- Nb₂Zn₃Al₃ (space group Pmmm), spin-orbit: if heavy: phonons alone in r2SCAN, at 300 K phonon contribution to the electrical resistivity at room temperature at the r2SCAN level, with any spin-orbit coupling (SOC) correction included 11.68 micro-ohm cm, r2SCAN electron mean free path at room temperature, including any spin-orbit correction 15.6 nm
- Mg2PtCu (space group Fm-3m), spin-orbit: if heavy: the Boltzmann equation for a metal (on r2SCAN's electron-phonon coupling, with PBEsol's spin-orbit correction) phonon contribution to the electrical resistivity at room temperature at the r2SCAN level, with any spin-orbit coupling (SOC) correction included 6.51 micro-ohm cm, minimum over directions of the phonon-limited resistivity ρ at room temperature (r2SCAN, with SOC correction if any) 6.51 micro-ohm cm, ρ_max/ρ_min over directions (r2SCAN, SOC-corrected where applicable) 1.00, r2SCAN electron mean free path at room temperature, including any spin-orbit correction 16.1 nm, τ_Drude(300 K) 13.6 fs, electrical resistivity of a square nanowire 8 nm wide at room temperature (r2SCAN, with any SOC correction) 18.2 micro-ohm cm
- ScGa2 (space group Imma), spin-orbit: if heavy: phonons alone in r2SCAN, at 300 K phonon contribution to the electrical resistivity at room temperature at the r2SCAN level, with any spin-orbit coupling (SOC) correction included 26.26 micro-ohm cm, r2SCAN electron mean free path at room temperature, including any spin-orbit correction 5.6 nm
- ScTiB₄ (space group P6/mmm), spin-orbit: if heavy: phonons alone in r2SCAN, at 300 K phonon contribution to the electrical resistivity at room temperature at the r2SCAN level, with any spin-orbit coupling (SOC) correction included 7.11 micro-ohm cm, r2SCAN electron mean free path at room temperature, including any spin-orbit correction 17.3 nm
- ScZr₃Ru₄ (space group Im3̄m), spin-orbit: if heavy: phonons alone in r2SCAN, at 300 K phonon contribution to the electrical resistivity at room temperature at the r2SCAN level, with any spin-orbit coupling (SOC) correction included 3.87 micro-ohm cm, r2SCAN electron mean free path at room temperature, including any spin-orbit correction 41.4 nm
- Pd5Zn2In2 (space group P4/mmm), spin-orbit: if heavy: phonons alone in r2SCAN, at 300 K phonon contribution to the electrical resistivity at room temperature at the r2SCAN level, with any spin-orbit coupling (SOC) correction included 10.48 micro-ohm cm, r2SCAN electron mean free path at room temperature, including any spin-orbit correction 14.3 nm
- Mg₂Zr₃H₁₀ (space group R3̄m), spin-orbit: if heavy: phonons alone in r2SCAN, at 300 K phonon contribution to the electrical resistivity at room temperature at the r2SCAN level, with any spin-orbit coupling (SOC) correction included 20.43 micro-ohm cm, r2SCAN electron mean free path at room temperature, including any spin-orbit correction 14.7 nm
- Ir₄ZnAl₃ (space group Im3̄m), spin-orbit: if heavy: the Boltzmann equation for a metal (on r2SCAN's electron-phonon coupling, with PBEsol's spin-orbit correction) phonon contribution to the electrical resistivity at room temperature at the r2SCAN level, with any spin-orbit coupling (SOC) correction included 2.82 micro-ohm cm, minimum over directions of the phonon-limited resistivity ρ at room temperature (r2SCAN, with SOC correction if any) 2.82 micro-ohm cm, ρ_max/ρ_min over directions (r2SCAN, SOC-corrected where applicable) 1.00, r2SCAN electron mean free path at room temperature, including any spin-orbit correction 64.7 nm, τ_Drude(300 K) 60.6 fs, electrical resistivity of a square nanowire 8 nm wide at room temperature (r2SCAN, with any SOC correction) 24.7 micro-ohm cm